DFT results

According to r2SCAN+rVV10//rev-vdW-DF2, the elementary step SiF3CH3* + * → SiF2CH3* + F* on TaSi2(10-12) with Si termination (remark: not checked against measurements) has a surface reaction energy ΔE, each adsorbate in its own cell of 0.04 eV.

According to rev-vdW-DF2, the dissociation of adsorbed Al(C2H5)Cl2 into adsorbed Al(C2H5)Cl and Cl on the Al/Ni-terminated NiAl(110) surface (remark: this method puts whole depositions too far uphill) has a surface reaction energy ΔE, each adsorbate in its own cell of 0.30 eV.